{"compound": "ordered Sn0.5Ge0.5Pb2", "space_group": "P-3m1", "method": "MS1", "density of states within about 0.4 eV of the Fermi level [states/eV per atom]": 0.275}
{"compound": "VAu2", "space_group": "Cmcm", "system": "+3.6% biaxial strain in the (010) plane", "method": "DFT (r2SCAN)", "density of states within about 0.4 eV of the Fermi level [states/eV per atom]": 0.529}
{"compound": "MnFe2PtNi2", "space_group": "P4mm", "system": "+2% biaxial strain in the (001) plane", "method": "DFT (r2SCAN)", "remark": "doubtful", "density of states within about 0.4 eV of the Fermi level [states/eV per atom]": 0.655, "largest spin moment on one atom [μB]": 3.770}
{"compound": "Pt4PdFe7", "space_group": "P-1", "method": "DFT (r2SCAN)", "density of states within about 0.4 eV of the Fermi level [states/eV per atom]": 0.678, "spin polarisation near the Fermi level [%]": -60.00, "largest spin moment on one atom [μB]": 3.068}
{"compound": "Cu9ZnGa2", "space_group": "P4/mmm", "method": "DFT (r2SCAN)", "density of states within about 0.4 eV of the Fermi level [states/eV per atom]": 0.255}
{"compound": "FePd2Au", "space_group": "P4/mmm", "system": "spins up-up-down", "method": "DFT (r2SCAN)", "density of states within about 0.4 eV of the Fermi level [states/eV per atom]": 0.631, "spin polarisation near the Fermi level [%]": -16.49, "largest spin moment on one atom [μB]": 3.512, "energy relative to the parallel start [meV per Fe atom]": 103.2}
{"compound": "Hf9Ni11", "space_group": "I4/m", "system": "at 2 GPa", "method": "DFT (r2SCAN)", "density of states within about 0.4 eV of the Fermi level [states/eV per atom]": 0.606}
{"compound": "VOF2", "space_group": "C2/c", "method": "v2-sregTM", "density of states within about 0.4 eV of the Fermi level [states/eV per atom]": 0.277, "spin polarisation near the Fermi level [%]": 98.89, "largest spin moment on one atom [μB]": 1.019}
{"compound": "Sc8AsP3Te4", "space_group": "R-3m", "system": "on the lattice of Sc8AsP3Se4", "method": "hybrid DFT (HSE06)", "density of states within about 0.4 eV of the Fermi level [states/eV per atom]": 0.304}
{"compound": "Nb2NiAl3", "space_group": "P63/mmc", "method": "hybrid DFT (HSE06)", "density of states within about 0.4 eV of the Fermi level [states/eV per atom]": 0.295}
{"compound": "KUCuS3", "space_group": "Cmcm", "system": "+0.5% uniaxial strain along [001]", "method": "DFT (r2SCAN)", "density of states within about 0.4 eV of the Fermi level [states/eV per atom]": 0.314, "spin polarisation near the Fermi level [%]": 99.98, "largest spin moment on one atom [μB]": 2.074}
{"compound": "C14H14N4Se6", "space_group": "P-1", "method": "HSE06+D3(BJ)", "density of states within about 0.4 eV of the Fermi level [states/eV per atom]": 0.097}